{"formula": "TlZr3O", "sg": "Cmcm, No. 63", "case": "(0 2 1) surface", "xc": "r2SCAN", "work function [eV]": 4.02}
{"formula": "Cd6Mg5", "sg": "Cmmm, No. 65", "case": "(0 2 1) surface", "xc": "r2SCAN", "work function [eV]": 3.69}
{"formula": "V5P3", "sg": "P6_3/mcm, No. 193", "case": "(0001) surface", "xc": "r2SCAN", "work function [eV]": 3.71}
{"formula": "LiNd2S3", "sg": "Immm", "case": "(103) surface", "xc": "r2SCAN", "work function [eV]": 2.62}
{"formula": "Nb2Si", "sg": "I4/mcm", "case": "(001) surface", "xc": "r2SCAN", "work function [eV]": 4.45}
{"formula": "In4Ni2Mn", "sg": "P4/mmm, No. 123", "case": "(0 0 1) surface", "xc": "r2SCAN", "work function [eV]": 4.27}
{"formula": "Ti3InN2", "sg": "P6_3/mmc, No. 194", "case": "(10-12) surface", "xc": "r2SCAN", "work function [eV]": 3.44}
{"formula": "SnTi2Sc", "sg": "Cmcm, No. 63", "case": "(0 1 0) surface", "xc": "r2SCAN", "work function [eV]": 3.26}